Computed values

Within PBEsol on HSE06 geometries, a V_Ga-Ge_Ga pair in beta-gallium oxide (charge 0, spin 1, on the Ga site with 4 O at a mean 1.84 Å and the Ga site with 4 O at a mean 1.84 Å, about C2h symmetry, nucleus: Ga with 6 O at 1.92 to 2.11 Å, 3.47 Å from the atom with the most spin, mean of 2 alike) is found to have a ⁶⁹Ga quadrupolar coupling constant C_Q of 12.6 MHz and a spin density integrated over the atom's Voronoi cell of -0.001 electrons.
Within DD-PBE0 on HSE06 geometries, an Ag_Ga center in IGZO (P2/m) (Ga and Zn ordered in rows, charge +1, spin 1/2, about Cs symmetry, nucleus: Ga with 5 O at 1.89 to 2.14 Å, 2.14 Å from the atom with the most spin) is found to have a ⁶⁹Ga quadrupolar coupling constant C_Q of 15.2 MHz and a spin density integrated over the atom's Voronoi cell of -0.006 electrons.
Within r²SCAN on HSE06 geometries, a N_Ga center in wurtzite gallium nitride (P6_3mc) (charge +3, spin 1/2, about Cs symmetry, nucleus: Ga with 4 N at 1.93 to 1.97 Å, 4.96 Å from the atom with the most spin) is found to have a ⁶⁹Ga quadrupolar coupling constant C_Q of 11.9 MHz and a spin density integrated over the atom's Voronoi cell of 0.000 electrons.
Within DD-PBE0 on HSE06 geometries, a Ga_Hf center in ordered Hf0.5Zr0.5O2 (Pc) (polar orthorhombic phase, Hf and Zr in alternate (001) planes, charge +1, spin 1, about C1 symmetry, nucleus: Ga with 5 O at 1.90 to 2.04 Å, part of the defect, 2.01 Å from the atom with the most spin) (remark: a lower, rearranged state exists) is found to have a ⁶⁹Ga quadrupolar coupling constant C_Q of -16.1 MHz and a spin density integrated over the atom's Voronoi cell of -0.010 electrons.